Simulation summary

Calculations on Al2SbAs (P-4m2) (1 + 1 superlattice) with PBE+D3(BJ) yield an electron effective mass of 0.14 m_e.
Calculations on ordered Cd₀.₅Zn₀.₅O (P4̄m2, no. 115) with DFT (PBEsol) yield a volume of 13.8 A^3/atom.